Calculated properties

crystal & space group & system & method & anharmonic phonon line width in % of frequency (heat-capacity-weighted average) \\
\hline
sulfospurrite (Ca5Si2O12S) & - & calculated at 300 K & DFT-r2SCAN & 3.1 \\
Ni3Se4O10Cl2 & C2/m & calculated at 300 K & r2SCAN+U & 4.0 \\
RbCrS2O8 & P-3 & calculated at 300 K & r2SCAN+U & 2.6 \\
RuMg2H4 & Cmcm & calculated at 300 K & DFT-r2SCAN & 3.5 \\